Crystal  System  Functional  Remark  Lowest-formation-energy charge state across the whole amorphous In2O3 band gap [e]
missing O atom with F added, near the boundary of amorphous HfO2 on amorphous In2O3  within non-crystalline In2O3, 1.3 Å from interface no. 1  HISS  one site in one model; shallow levels aren't counted  1